Computed values

CuAg₂O₂ in Immm by r2SCAN+U → B_0 101 GPa
Ti₆N₅ in C2/m by DFT (r2SCAN) → B_0 247 GPa
Al₃Co in C2/m by DFT (r2SCAN) → B_0 131 GPa
Pt₃PdMn₄ in I4/mmm by DFT (r2SCAN) → B_0 173 GPa
V₄Fe₇MgO₁₆ in P2/m by DFT (r2SCAN) → B_0 196 GPa
RuMn₃ in P4/mmm by DFT (r2SCAN) → B_0 134 GPa
PtMnSb in F4̄3m by DFT (r2SCAN) → B_0 118 GPa
Fe₃Li₅O₈ in C2 by r2SCAN+U → B_0 112 GPa
Fe₄BaAs₄ in P4/mmm by DFT-PBEsol → B_0 87 GPa
MgBaK₂I₆ in Cmc2₁ by DFT (r2SCAN) → B_0 11 GPa
AgVP2O7 in P21/c by r2SCAN+U → B_0 95 GPa
HoCoB5O10 in P21/c by r2SCAN+U → B_0 165 GPa